First-principles data

r²SCAN+rVV10 run on GeSe2 (amorphous), one HCl molecule, at one cell's bottleneck, in a ring of 10 Ge and 10 Se atoms, centred 2.49 Å from the nearest atom of the undisturbed glass, closest contact H to Se 2.03 Å, at the transition state (remark: a learned potential made the glass) finished: harmonic wavenumber of the guest with the glass held still (highest mode) = 2030 cm-1, harmonic wavenumber of the guest with the glass held still (2nd highest mode) = 590 cm-1, harmonic wavenumber of the guest with the glass held still (3rd highest mode) = 550 cm-1, harmonic wavenumber of the guest with the glass held still (4th highest mode) = 200 cm-1, harmonic wavenumber of the guest with the glass held still (5th highest mode) = 120 cm-1